Computed values

Nb(OH) + O channel of gas-phase NbO(OH) dissociation / B2GP-PLYP-D3(BJ)//ωB97X-D3(BJ) (remark: not checked against measurements) / bond dissociation energy (BDE) at 0 K 7.71 eV
dissociative ionization of gaseous BH2(NCO) into BH(NCO) + H⁺ + 2 e⁻ by electron impact / ωB97M-V//ωB97X-D3(BJ) (remark: not checked against measurements) / Eth (thermochemical, 0 K) 17.84 eV
gaseous Cu(nacnac)(CO)⁺, doublet, cation of: carbonyl(N,N'-dimethyl-2,4-pentanediiminato)copper / ωB97X-D3(BJ) / Hirshfeld charge on Cu 0.42 e / Hirshfeld charge on the N,N'-dimethyl-2,4-pentanediiminato ligand 0.51 e / Hirshfeld charge of the carbonyl ligand 0.07 e / Hirshfeld spin density on Cu 0.03 / Hirshfeld spin population on the N,N'-dimethyl-2,4-pentanediiminato ligand 0.96 / Hirshfeld spin population on the carbonyl ligand 0.00
hydroxylated anatase TiO2(001) surface with a terminal OH density of 4.7 nm⁻², reaction O-H* + MoO2Cl2 → O-MoO2Cl* + HCl (first ligand exchange), cell cross-section 1.28 nm² parallel to the surface / RPBE//r²SCAN+rVV10 (remark: r2SCAN+rVV10 missed its lab check on barriers) / relative energy of the transition state (zero = separated reactants) 0.64 eV / reverse activation barrier measured from the adsorbed final state 0.58 eV
fcc iridium (111) junction containing 3.5 boron atoms per square nanometre at the interface, sequence from the lowest layer up, close-packed rows parallel, top and bottom leads aligned / RPBE (remark: the same calculation in r2SCAN missed its lab check; an idealized interface) / separation energy per unit area at the weakest plane 3.94 J/m²
H atom transfer from adsorbed CH2N to the Si-terminated Mo3Si(110) surface, leaving HCN* / harmonic transition-state theory on rev-vdW-DF2 (remark: this method missed its lab check on barriers) / log10(kf/s⁻¹) at 200 °C 2.4 / log10(kf/s⁻¹) at 300 °C 4.3 / log10(kf/s⁻¹) at 400 °C 5.6 / log10 of the site-normalized backward rate constant in s⁻¹ at unit coverages, 300 °C 8.8
the reaction HI* → H* + I* on Mo(110) precovered with 6.2 I per nm², 1.12 nm² cell / harmonic transition-state theory on optB88-vdW//rev-vdW-DF2 (remark: the same calculation in rev-vdW-DF2 missed its lab check on clean surfaces' barriers; any barrier to entering the layer is left out) / log10 of the reactive sticking coefficient at 300 °C, neglecting site blocking by the layer -0.6
HF2⁻-induced splitting of the Si–N bond of the water-solvated silicon nitride cluster Si(NHSiH3)(NH2)2-NHSiH3, associative attack at 1 molar etchant, with 3 more water molecules included explicitly / ωB97M-V/SMD//B3LYP-D4 (remark: this method missed its lab check) / E_elec(TS3, H transfer) − ΣE_elec(isolated reactants) -29.5 kJ/mol / ΔE(INT4, adduct) vs. separated reactants -70.8 kJ/mol / Eel(INT5, adduct) − Eel(separated reactants) -72.1 kJ/mol / ΔE_elec of TS4 (Si–N cleavage) vs. separated reactants -56.3 kJ/mol / relative electronic energy of the product complex (separated reactants set to zero) -115.3 kJ/mol